With r2SCAN, we obtain for Ni2GeS4 in Fd-3m an enthalpy of formation of -0.3 eV per atom.